Simulation summary

PBEsol+D3(BJ) predicts that a (001) slab of tetragonal MgH2 (9.0 Å film) has an electron affinity of 2.1 eV.